crystal	symmetry	theory	result
Ti2GeSi2	Immm	AM05	cell volume per atom 15.1 Å³ per atom
Ti6Si2As	P-62m	OFR2	enthalpy of formation -0.76 eV atom⁻¹